r2SCAN predicts that the Al_Ga-In_Ga associate in β-Ga2O3 (#12) (charge state 0, at the Ga site coordinated by 6 O at 1.94–2.07 Å) has a Bader atomic charge at a single O site (distance to defect centre: 3.2 Å) of -1.40 e, a Bader atomic charge at a single O site (distance to defect centre: 3.3 Å) of -1.39 e, a 2-atom average of the O net atomic charge (Bader) at 3.5 Å from the defect center of -1.30 e, a Bader atomic charge at a single O site (distance to defect centre: 3.7 Å) of -1.30 e, a Bader atomic charge at a single Ga site (distance to defect centre: 4.0 Å) of 2.00 e and a Bader atomic charge at a single Ga site (distance to defect centre: 4.5 Å) of 2.00 e.

r2SCAN on r2SCAN+rVV10 geometries predicts that an O atom (bonded to H and C, and to Zn of the surface; donating an H bond to O) of intact adsorbed MeOH on fluorinated wurtzite ZnO(10-10) with 11.9 F per nm² (surface coverage 0.75 nm⁻²) (remark: the surface is metastable, as it has a lower form) has a Bader effective charge of oxygen in the ground state of -1.23 e, a q_Bader(O) with the core hole (hole charge included) of -0.75 e and an adsorbate's uptake of Bader electrons in response to core ionisation (overstates the charge transfer) of 0.22.

r2SCAN gives the Zr_La-O_i associate in hexagonal La2O3 (#164) (charge -1, atom: O with 1 Zr at 2.05 Å and 3 La at 2.49 to 2.57 Å, 2.0 Å from the defect) a ground-state partial charge on oxygen from Bader analysis of -1.38 e and a Bader charge difference Δq of O (defective minus pristine crystal) of -0.02 e.

r2SCAN gives the Y_Zr-V_O associate in ZrSiO4 (#141) (charge state +1) a 2-atom average of the O net atomic charge (Bader) at 3.3 Å from the defect center of -1.49 e, a 2-atom average of the O net atomic charge (Bader) at 3.4 Å from the defect center of -1.48 e, a Bader atomic charge at a single Si site (distance to defect centre: 3.5 Å) of 3.16 e, a Bader atomic charge at a single O site (distance to defect centre: 3.6 Å) of -1.52 e, a Bader atomic charge at a single O site (distance to defect centre: 3.9 Å) of -1.45 e and a Bader atomic charge at a single O site (distance to defect centre: 4.5 Å) of -1.48 e.

r2SCAN on r2SCAN+rVV10 geometries predicts that a surface O atom (bonded to 2 Hf, and to Ga of the adsorbate; 0.7 Å below the adsorbate-free surface's top heavy atom) beside the adsorbed product of the step O-H* + O-Ga(OH)2* → (O)2Ga(OH)* + H2O (earlier: GaMe3 binds at O-H and loses Me as CH4, then H2O replaces the grafted group's Me with OH, releasing CH4 (twice)) on hydroxylated monoclinic HfO2(-111), with 2.3 terminal OH and 2.3 bridging OH per nm² (coverage 0.76 per nm²) (remark: the product may have lower forms) has a Bader effective charge of oxygen in the ground state of -1.27 e and a q_Bader(O) with the core hole (hole charge included) of -0.77 e.

r2SCAN gives Na on Mg's site in MgO (Fm-3m) (charge -1, atom: O with 5 Mg at 2.00 to 2.09 Å and 1 Na at 2.22 Å, 2.2 Å from the defect) a ground-state partial charge on oxygen from Bader analysis of -1.66 e and a Bader charge difference Δq of O (defective minus pristine crystal) of 0.01 e.

r2SCAN predicts that the Si_Hf-Sr_Hf associate in ZrHfO4 (#7) (polar orthorhombic, layer-by-layer Hf/Zr ordering on (001), defect charge -2) has a Bader atomic charge at a single O site (distance to defect centre: 4.2 Å) of -1.29 e.

r2SCAN predicts that a vacancy of Ge next to a vacancy of O in alpha-quartz GeO2 (P3121) (charge -2) has a Bader atomic charge at a single O site (distance to defect centre: 3.1 Å) of -1.25 e, a Bader atomic charge at a single O site (distance to defect centre: 3.5 Å) of -1.26 e, a Bader atomic charge at a single O site (distance to defect centre: 3.7 Å) of -1.25 e, a Bader atomic charge at a single Ge site (distance to defect centre: 4.0 Å) of 2.55 e, a Bader atomic charge at a single O site (distance to defect centre: 4.5 Å) of -1.27 e and a Bader atomic charge at a single Ge site (distance to defect centre: 4.5 Å) of 2.42 e.

r2SCAN on r2SCAN+rVV10 geometries gives an O atom (in H3O2Si; bonded to H and O; accepting an H bond from O, donating an H bond to O) of the adsorbed product of the step O-SiH3* + H2O2 → O-SiH2(OOH)* + H2 (earlier: SiH3(NiPr2) binds at O-H and loses NiPr2 as HNiPr2) on (101) face of alpha-cristobalite SiO2 carrying 4.9 hydroxyls per square nanometre as single silanols (surface coverage 0.61 nm⁻²) (remark: the product may have lower forms) a Bader effective charge of oxygen in the ground state of -0.69 e.

r2SCAN predicts that F on O's site next to Hf on Al's site in α-Al2O3 (R-3c) (charge -2) has a Bader atomic charge at a single O site (distance to defect centre: 3.4 Å) of -1.64 e and a Bader atomic charge at a single O site (distance to defect centre: 3.5 Å) of -1.67 e.

r2SCAN gives the Ga_Zr-Si_Zr associate in monoclinic ZrO2 (charge -1, atom: O with 1 Si at 1.66 Å, 1 Ga at 2.03 Å and 1 Zr at 2.15 Å, 1.7 Å from the defect) a ground-state partial charge on oxygen from Bader analysis of -1.48 e and a Bader charge difference Δq of O (defective minus pristine crystal) of -0.18 e.

r2SCAN on r2SCAN+rVV10 geometries gives an O atom (bonded to Si and Ti of the surface) of reacted SOCl2 (split into S (on Si and Ti), O (on Si and Ti) and 2 × Cl (on Ti)) on bare C54-TiSi2(001) (coverage 0.64 per nm²) (remark: the thin slab distorts; the surface is metastable, as it has a lower form; other products may be lower) a Bader effective charge of oxygen in the ground state of -1.42 e, a q_Bader(O) with the core hole (hole charge included) of -0.90 e and an adsorbate's uptake of Bader electrons in response to core ionisation (overstates the charge transfer) of 0.53.

r2SCAN on r2SCAN+rVV10 geometries gives a surface O atom (bonded to 3 In, and to Hf of the adsorbate; 0.2 Å below the adsorbate-free surface's top heavy atom; one of 3 alike) beside reacted HfCl4 (split into Cl3Hf (on In and O) and Cl (on In)) on pristine bixbyite-type In2O3(111) (surface coverage 0.56 nm⁻²) (remark: other products may be lower) a Bader effective charge of oxygen in the ground state of -1.29 e, a q_Bader(O) with the core hole (hole charge included) of -0.81 e and a range of initial-state O 1s core-level shifts among like atoms (max − min) of 0.15 eV.

r2SCAN on r2SCAN+rVV10 geometries gives an O atom (bonded to 2 Si of the surface) of reacted N2O (split into N2 (with no bond to the surface) and O (on Si)) on fully H-covered Si(110) (one terminal H per top Si) (surface coverage 0.80 nm⁻²) (remark: other products may be lower) a Bader effective charge of oxygen in the ground state of -1.64 e, a q_Bader(O) with the core hole (hole charge included) of -0.96 e and an adsorbate's uptake of Bader electrons in response to core ionisation (overstates the charge transfer) of 0.31.

r2SCAN (VASP) predicts that O replacing As at the coherent twin interface with (111) twin plane in BAs (#216) (rotation twin, q = +1) has a Bader charge of O at the site nearest the fault plane of -1.6 e, a d_min(O–B) at the site closest to the fault plane of 1.478 Å, a distance of the O atom from its nominal position when occupying the site nearest the fault plane of 0.57 Å, a Q_Bader(O), far from the fault of -1.6 e, a smallest oxygen–boron separation well away from the fault of 1.473 Å and a distance of the O atom from its ideal site in the bulk-like region far from the fault of 0.56 Å.

r2SCAN on r2SCAN+rVV10 geometries predicts that an O atom (bonded to C and Al, and to Ge of the surface) of intact adsorbed AlMe2(OiPr) on bare (100)-oriented germanium surface with asymmetric dimers in a primitive (2×2) pattern (surface coverage 0.78 nm⁻²) has a Bader effective charge of oxygen in the ground state of -1.33 e, a q_Bader(O) with the core hole (hole charge included) of -0.81 e and an adsorbate's uptake of Bader electrons in response to core ionisation (overstates the charge transfer) of 0.26.

r2SCAN on r2SCAN+rVV10 geometries gives an O atom (bonded to C; O-C 1.14 Å; one of 2 alike) of intact adsorbed Co2(CO)8 on clean Cu(111) surface (surface coverage 1.14 nm⁻²) (remark: at best metastable, as a reacted form is lower) a Bader effective charge of oxygen in the ground state of -1.11 e.

r2SCAN predicts that the Si_Hf-H_i associate in HfSiO4 (#141) (charge -1, atom: O with 1 Si at 1.58 Å and 1 Hf at 2.06 Å, 1.8 Å from the defect) has a ground-state partial charge on oxygen from Bader analysis of -1.46 e and a Bader charge difference Δq of O (defective minus pristine crystal) of 0.02 e.

r2SCAN predicts that O migration by the interstitial mechanism in NbC (Fm-3m) (at rest O takes a site of C and pushes that atom out, at the highest saddle for diffusion in three dimensions, O next to 4 C and 3 Nb) has a Bader charge on O of -1.10 e and an O Bader volume of 7.4 Å^3.

r2SCAN on r2SCAN+rVV10 geometries predicts that an O atom (in C5H7O2; bonded to C, and to 2 W of the surface) of the adsorbed product of the step Cu(acac)2 → Cu(acac)* + acac* on clean W(110) surface (surface coverage 0.88 nm⁻²) (remark: the product may have lower forms) has a Bader effective charge of oxygen in the ground state of -1.18 e, a q_Bader(O) with the core hole (hole charge included) of -0.76 e and an adsorbate's uptake of Bader electrons in response to core ionisation (overstates the charge transfer) of 0.68.